decomposition of surface-bound MoCl5 to surface-bound MoCl4 and Cl on Mo(321) with 10.8 coadsorbed NH per nm², 1.11 nm² cell / RPBE//rev-vdW-DF2 (remark: the saddle has no imaginary mode on a rigid slab; the layer rearranges into a higher form than its reference, and a lower one may exist; the clean surface's value is doubtful) / transition-state destabilisation relative to the clean surface, both energies referenced to the gas (positive = less stable) 3.89 eV
reaction Ru(cymene)(chd)* → Ru(chd)* + cymene* on Ru(10-15) precovered with 0.6 cymene per nm², 1.69 nm² cell, chd: 1,3-cyclohexadiene, cymene: p-cymene / r2SCAN+rVV10//rev-vdW-DF2 (remark: the same calculation in rev-vdW-DF2 missed its lab check on clean surfaces' barriers; the barrier may be far too high, as the path may not begin at the reactant's lowest pose; the search may have missed a lower arrangement of the layer; the clean surface was searched harder than the layer) / transition-state destabilisation relative to the clean surface, both energies referenced to the gas (positive = less stable) 0.70 eV